{"formula": "hydroxylated α-cristobalite SiO2(101) (single silanols, 4.9 OH/nm²)", "case": "band of the antisymmetric C-H stretch of CH3 bonded to N (the lower in wavenumber of 2 such; 6 modes per cell) at the reacting site after the step Ge-O-H* + Hf(NMe2)4 → Ge-O-Hf(NMe2)3* + HNMe2 (earlier: GeCl4 binds at O-H and loses Cl as HCl, then H2O replaces the grafted group's Cl with OH, releasing HCl (three times)), simulation cell of 1.6 nm²", "xc": "r2SCAN+rVV10", "remark": "such values missed their lab check in r2SCAN+rVV10; the product may have lower forms", "harmonic wave number of the lowest-energy mode in the band [cm-1]": 2969, "harmonic wavenumber of the highest mode in the band [cm-1]": 2994, "harmonic frequency ω seen with the IR field perpendicular to the surface plane [cm-1]": 2978, "ω_harm (E ∥ surface) [cm-1]": 2972}
{"formula": "amorphous indium gallium zinc oxide with an atomic ratio of In:Ga:Zn = 4:2:3", "case": "O atom (neighbours Zn at 1.88 Å (which has 3 O), Zn at 1.97 Å (4 O), In at 2.00 Å (4 O); 2.32 Å from the defect) at an O vacancy holding one H (charge 0; as H on metal; the missing O was bonded to 2 In and 1 Zn; nearest metals Zn at 1.9 Å, In at 1.9 Å, In at 2.9 Å, In at 2.9 Å and Ga at 3.2 Å)", "xc": "LAK on r2SCAN geometries", "remark": "not checked against measurements; a learned potential made the glass; this form is never the stable one in HSE06", "isotropic ¹⁷O hyperfine constant a_iso [MHz]": -17.3, "principal ¹⁷O hyperfine coupling constant of smallest magnitude [MHz]": -7.3, "intermediate-magnitude principal value of the ¹⁷O hyperfine tensor [MHz]": -7.7, "¹⁷O hyperfine coupling Azz (largest-magnitude principal value) [MHz]": -37.0}
{"formula": "β-Ga2O3", "case": "Li substitutional on Ga neighboring a F substitutional on O (Li_Ga–F_O), charge +1, spin 1, on the Ga site with 4 O at a mean 1.84 Å and the O site with 3 Ga at a mean 1.91 Å, about Cs symmetry, nucleus: Ga with 4 O at 1.83 to 1.86 Å, 3.31 Å from the atom with the most spin, mean of 2 alike", "xc": "r2SCAN on HSE06 geometries", "remark": "the isotropic part lacks core polarization; in a test radical the isotropic part was over 25% off the all-electron value", "isotropic hf interaction constant a of ⁶⁹Ga [MHz]": -11.8, "⁶⁹Ga anisotropic hyperfine parameter b (A∥ = a + 2b) [MHz]": 0.33}
{"formula": "AlN", "case": "Ca substitutional on Al neighboring a C substitutional on N (Ca_Al–C_N), charge +1, spin 1/2, about Cs symmetry, nucleus: C with 3 Al at 1.97 to 1.98 Å and 1 Ca at 2.31 Å, part of the defect, 3.75 Å from the atom with the most spin", "xc": "DD-PBE0 on HSE06 geometries", "remark": "this charge is never the stable one", "A_iso(¹³C) [MHz]": -1.57, "¹³C anisotropic hyperfine parameter b (A∥ = a + 2b) [MHz]": -30.3, "net spin within the atom's Voronoi cell [electrons]": -0.005}